DFT-r2SCAN gives VB(001) (Pnma) (6.4 Å thick film) a work function φ of 4.4 eV.
DFT-HSE06 predicts that TiVC₂(11-20) (P6₃/mmc) (6.0 Å thick film) (remark: doubtful: the cells may be in different spin or electronic states, so their differences needn't come from the stated change) has a density of states within about 0.2 eV of the Fermi energy of 0.406 states/eV per atom.
DFT-r2SCAN predicts that a Li-for-Co substitution in V₃Co (Pm-3n) (1 in every 8 substituted) has a density of states within about 0.4 eV of the Fermi energy of 0.983 states/eV per atom.
DFT-r2SCAN predicts that FeNi5W2 (I4/mmm) has a transverse sound velocity vt of the polycrystalline aggregate of 2.657 km s⁻¹ and a θD^el of 392.9 K.
MS1 gives trirutile Ta₂VO₆ (remark: not the ground state) a calculated largest gap near EF of 0.246 eV and a calculated E_LUMO − E_HOMO of 0.246 eV.
DFT-HSE06 predicts that RbBrF6 (R-3m) has a unit cell dimension a of 7.861 Å, a c of 7.779 Å, a volumetric mass density of 3.343 g cm⁻³, a mean NN distance of 2.010 Å and a minimum distance between any two atoms of 1.863 Å.
HSE12s predicts that La₃CoAl₃Sn₂(10-10) (P-62m) (19.2 Å thick film) has a calculated Eg of 0.0 eV.
DFT-PBEsol predicts that a Ga-for-Ir substitution in A15 Cr₃Ir (1 in every 8 substituted) has a substitution energy E_sub of 0.0 eV.
optPBE-vdW gives ZrTi3C2Se2 (P3m1) a bulk modulus of 154 GPa.
optB86b-vdW+U gives RuO2 (Pa-3) a density of states within about 0.4 eV of the Fermi energy of 0.536 states/eV per atom.
r2SCAN+D3(BJ) predicts that Sb₂SnSe₅ (P1) has a unit cell dimension a of 6.545 Å, a lattice parameter b of 6.846 Å and a c of 7.016 Å.
r2SCAN-L predicts that Ta2WMo6 (C2/m) has a density of states within about 0.2 eV of the Fermi energy of 0.498 states/eV per atom.